1. ordered Hf0.25Zr0.75O2 (space group P1): MACE-MPA-0 (machine-learned potential) formation energy -3.6 eV/atom